DFT results

Within r2SCAN+rVV10, C₄H₅N₃O₂ [P2₁/c, No. 14] is found to have a mean atoms-in-molecules (AIM) charge on C of 1.07 e, a mean atoms-in-molecules (AIM) charge on H of 0.19 e, a mean atoms-in-molecules (AIM) charge on O of -1.18 e and a mean atoms-in-molecules (AIM) charge on N of -0.94 e.

Within DFT-r2SCAN, LuAg(CO3)2 [C2/c] is found to have a Vzz at the Ag nucleus of -14.6 ×10²¹ V/m², an electric field gradient asymmetry η at the silver nucleus of 0.50, a Vzz at the Lu nucleus of 8.43 ×10²¹ V/m², an electric field gradient asymmetry η at the lutetium nucleus of 0.10, a magnitude of CQ(Lu) of 712 MHz and a highest nuclear quadrupole resonance frequency of lutetium of 152 MHz.

Within r2SCAN+rVV10, Tl2PbHgCl6 [R3] is found to have an enthalpy of formation of -1.14 eV/atom.

Within DFT-r2SCAN, K₂Cr₂PuS₆ [C2/m, No. 12] is found to have a magnitude of CQ(Cr) of 1.50 MHz and a highest nuclear quadrupole resonance frequency of chromium of 0.754 MHz.

Within DFT-r2SCAN, Zr2Ir5Ga [Pbam] is found to have a Ga 4p orbital occupancy per atom of 2.4 and an occupied Ga 4p band center relative to the Fermi level of -3.93 eV.

Within DFT-r2SCAN, YScGa₄ [F-43m, No. 216] is found to have an Im ε_inter at ħω = 0.5 eV of 24, an Im ε_inter at ħω = 0.75 eV of 24, an Im ε_inter at ħω = 1 eV of 20, an Im ε_inter at ħω = 1.25 eV of 34, an Im ε_inter at ħω = 1.5 eV of 38 and an Im ε_inter at ħω = 2 eV of 30.

Eu(H₂PO₄)₂·H₂O [P-1, No. 2] was studied in r2SCAN+rVV10, where its H–O nearest-neighbor distance equals 0.98 Å, its P–O nearest-neighbor distance equals 1.50 Å and its Eu–O nearest-neighbor distance equals 2.46 Å.

Within DFT-r2SCAN, MnCoSn [Pmmn, No. 59] is found to have a mean atoms-in-molecules (AIM) charge on Mn of 0.51 e, a mean atoms-in-molecules (AIM) charge on Co of -0.47 e and a mean atoms-in-molecules (AIM) charge on Sn of -0.03 e.